{"compound": "S substituting for Ni at the coincidence interface of NiAl(110) with bcc Ta(110)", "system": "one solute atom per 0.70 nm², matched at 2:3 surface cells, rotated by 0°, Ta strained by 0.1% and 0.1%", "method": "DFT (PBEsol)", "remark": "the same calculation in r2SCAN missed its lab check; an idealized interface, with no sites tried inside the Ta; the conductor would break within itself first", "change in Griffith work of interfacial separation per solute atom (Rice-Wang, negative if embrittling), solute on the tantalum fracture surface [eV]": -2.30}
{"compound": "initially adsorbate-free W(110) slab with Cl added at an areal density of 7.1 nm⁻²", "system": "recoil ejection of Cl from the surface, kick along the outward normal to the Cl atom, which has 3 Cl-W bonds to the surface and is outermost, 0.85 nm² cell at 0 K", "method": "r2SCAN meta-GGA", "mean length of its Cl-W bonds to the surface (before the kick) [Å]": 2.61, "pre-kick Bader charge of the kicked Cl [e]": -0.57, "mean Bader charge on the bonded W neighbors before the kick [e]": 0.25}
{"compound": "Ru(0001) surface with a full monolayer of hydrogen adsorbed at fcc sites", "system": "reaction SiMe3(NMe2) → SiMe3* + NMe2* (SiMe3(NMe2) = (dimethylamino)trimethylsilane), 1.01 nm² cell, gas at 10 Pa", "method": "transition-state theory on rev-vdW-DF2//r2SCAN+rVV10", "remark": "this method missed its lab check on sticking probabilities; another reaction may be faster; the product can fall back, so it assumes a further step that takes 1 s; with estimated vibrations", "log10 of the net rate per site in s⁻¹ at 150 °C, ignoring competing reactions": -23.0, "log10 of the net rate per site in s⁻¹ at 250 °C, ignoring competing reactions": -21.2, "log10 of the net rate per site in s⁻¹ at 350 °C, ignoring competing reactions": -19.9, "log10 of the net rate per site in s⁻¹ at 450 °C, ignoring competing reactions": -19.0}
{"compound": "Sb-doped wurtzite GaN with Sb on 33.3% of cation sites", "system": "stress-free, one quasi-random Ga32Sb16N48 cell", "method": "r2SCAN meta-GGA", "remark": "not checked against measurements", "static k value perpendicular to the c-axis at fixed strain": 15.76, "static dielectric constant along c at fixed strain": 24.08}
{"compound": "hydroxyl-terminated monoclinic HfO2(-111) with 2.3 terminal and 2.3 bridged OH per nm² plus 2.3 coadsorbed H2O per nm²", "system": "band of the Hf-O stretch of OH bonded to Hf (3 modes per cell), 1.3 nm² cell", "method": "DFT (PBEsol)", "remark": "such values missed their lab check in r2SCAN+rVV10; less sure, as it couples to atoms that were held", "intensity-weighted band center in the harmonic approximation [1/cm]": 465}
{"compound": "amorphous Al2O3 on amorphous In3GaZn2O8", "system": "Zn atom (bonded to 3 O at 1.86 to 2.05 Å; 2.5 Å from the defect's centre; 1.9 Å into the amorphous In3GaZn2O8 from the interface) at an O vacancy with added F (charge +1; 2.6 Å into the amorphous In3GaZn2O8 from the interface) in a stack", "method": "PBEsol ΔSCF on HSE06 geometries", "remark": "atoms' shifts narrowly missed their lab check; one small model of the interface", "Zn 2p XPS peak shift toward higher binding energy from the average position inside the amorphous In3GaZn2O8 before the defect is introduced [eV]": 0.70, "Zn 2p initial-state shift with respect to the average binding energy in the interior of the amorphous In3GaZn2O8 without the defect [eV]": 0.62, "Zn 2p final-state shift, referenced to the mean peak position in the interior of the pristine amorphous In3GaZn2O8 [eV]": 0.08}
{"compound": "gaseous GaF2Cl⁺", "system": "doublet, cation of: chlorodifluorogallium", "method": "ωB97X-D3(BJ)", "harmonic wavenumber of normal mode 1 of 6 in order of increasing frequency [1/cm]": 81, "harmonic wavenumber of normal mode 2 of 6 in order of increasing frequency [1/cm]": 165, "harmonic wavenumber of normal mode 3 of 6 in order of increasing frequency [1/cm]": 165, "harmonic wavenumber of normal mode 4 of 6 in order of increasing frequency [1/cm]": 262, "harmonic wavenumber of normal mode 5 of 6 in order of increasing frequency [1/cm]": 718, "harmonic wavenumber of normal mode 6 of 6 in order of increasing frequency [1/cm]": 870}
{"compound": "gaseous MoCl(NMe2)", "system": "name: chloro(dimethylamido)molybdenum", "method": "ωB97X-D3(BJ)", "Mo–Cl distance [angstrom]": 2.314, "Mo–N distance [angstrom]": 1.925, "Cl–Mo–N angle [°]": 139}
{"compound": "amorphous MoO3 with 4.1 OH per nm² (a model of molybdenum's native oxide)", "system": "reaction Ru(tmm)(CO)3 → C7H5O3Ru* + H* (by C-H scission; Ru(tmm)(CO)3 = tricarbonyl(trimethylenemethane)ruthenium), 1.46 nm² cell", "method": "r2SCAN+rVV10", "remark": "one patch of a glass that a learned potential made; other bonds change too", "length of the new H-O bond in the product [angstrom]": 1.00, "length of the new C-O bond in the product [angstrom]": 1.35}
{"compound": "interstitial H in amorphous Ga-Zn oxide (Ga:Zn = 1:5)", "system": "150-atom sample no. 6, Fermi level at the conduction band minimum, against ½H2", "method": "r2SCAN meta-GGA", "remark": "a learned potential made the glass; not checked against measurements; includes a lasting rearrangement of the glass", "minimum formation energy across sites in the -1 charge state (O–H configuration with two electrons trapped nearby) [eV]": 0.61}
{"compound": "methylated amorphous SiO2 (a model of SiOCH), with 2.8 Si-CH3 and 1.4 OH per nm²", "system": "reaction Hhfac → hfac* + H* (by O-H scission, opening one of the surface's Si-O bonds; Hhfac = hexafluoroacetylacetone (enol)), 1.45 nm² cell, gas at 10 Pa", "method": "transition-state theory on optB88-vdW//r2SCAN+rVV10", "remark": "r2SCAN+rVV10 missed its lab check on sticking probabilities; one patch of a glass that a learned potential made; the product can fall back, so it assumes a further step that takes 1 s; the slab may have a lower form; with estimated vibrations", "log10 of the net rate per site in s⁻¹ at 150 °C, ignoring competing reactions": -15.2, "log10 of the net rate per site in s⁻¹ at 250 °C, ignoring competing reactions": -15.1, "log10 of the net rate per site in s⁻¹ at 350 °C, ignoring competing reactions": -15.0, "log10 of the net rate per site in s⁻¹ at 450 °C, ignoring competing reactions": -14.9}
{"compound": "amorphous SiO2 with one OH group to six Si (modelled as Si36O75H6)", "system": "reaction Si-O + HF → Si-F + H-O of one molecule with one Si-O bond, at one 1.61 Å bond picked as typical, with the attacked Si bonded to 4 O, and the leaving O to 2 Si at an angle of 156° to the bond", "method": "rev-vdW-DF2 on r2SCAN+rVV10 geometries", "remark": "barely checked against measurements; the glass is a bond-switching model; probably about 0.2 eV too low, to judge by coupled cluster on molecules; the attacked bond doesn't fully break", "reaction barrier measured from the free molecule and the empty glass [eV]": 1.05, "activation barrier ΔE‡ referenced to the molecule's most stable precursor state at the bond [eV]": 1.15}
{"compound": "Hf0.5Zr0.5O2 (Pbcn, SG 60) with antimony at 6.25% of cation sites, charge neutrality being kept by oxygen vacancies at 1.56% of oxygen sites", "system": "stress-free, one quasi-random Hf15Zr15Sb2O63 cell", "method": "HSE06 on r2SCAN+rVV10 geometries", "remark": "not checked against measurements", "HOMO offset relative to the polar orthorhombic Pca2_1 phase, with levels aligned at the anions [eV]": 0.17, "lowest unoccupied level relative to that of the polar Pca21 phase, aligned at the anions [eV]": 0.00}
{"compound": "solid CuCl2", "space_group": "C2/m", "system": "etch reaction CuCl2(s) + C2H6(g) → CuCl(C2H5)(g) + HCl(g)", "method": "HSE06-D3(BJ)//r2SCAN+rVV10", "remark": "only r2SCAN+rVV10 has a lab check's verdict", "ΔE_rxn per atom removed (overall reaction) [eV]": 3.46}
{"compound": "AlN", "space_group": "P63mc", "system": "As on Al's site at the I1 stacking fault on (0001), charge 0", "method": "r2SCAN meta-GGA", "remark": "not checked against measurements; a lower structure may be missing", "E_seg at the site nearest the fault plane, negative for binding [eV]": -0.262, "Δγ per 1% of sites (dilute random solution estimate) [mJ/m²]": -2.9}
{"compound": "the aqueous cleavage of the B-O bond of B(OH)2-OB(OH)2 (a cluster model of B2O3) by acid hydrolysis with H3O⁺", "system": "3 further explicit waters, etchant at 1 mol/L, associative path", "method": "ωB97M-V/SMD//B3LYP-D4", "remark": "this method missed its lab check; probably too high, as the hydronium must stay beside the bond", "ΔG‡ component at 25 °C from the electronic energy in vacuum [kJ mol⁻¹]": -15.9, "implicit solvation contribution to the free energy barrier at 25 °C [kJ mol⁻¹]": 6.5, "ΔZPE‡ at 25 °C [kJ mol⁻¹]": 12.6, "thermal enthalpy contribution to the Gibbs free energy of activation at 25 °C [kJ mol⁻¹]": -5.2, "entropic component of the activation free energy (−TΔS, 25 °C) [kJ mol⁻¹]": 64.3}